DFT results

Crystal	Case	Functional	Remark	Hole optical effective mass [m₀]	Bare plasma energy [eV]
SiGe (space group F-43m) doped with 2.2×10²⁰ cm⁻³ In occupying 0.926% of the Ge sublattice	ordered alloy supercell, periodic charge-neutral doping, pristine r2SCAN lattice constants, SOC not included	LAK on r2SCAN geometries	the same calculation in HSE06 missed its lab check	0.322	0.964
2H-MoS2 (P63/mmc) with Nb on 12.5% of the Mo sites (2.3×10²¹ cm⁻³)	bulk layered crystal, periodic array of neutral dopants, at the undoped r2SCAN+rVV10 lattice, no spin-orbit coupling	TASK on r2SCAN+rVV10 geometries	the same calculation in HSE06 missed its lab check; the band is ill-defined at some k-points	0.900	1.88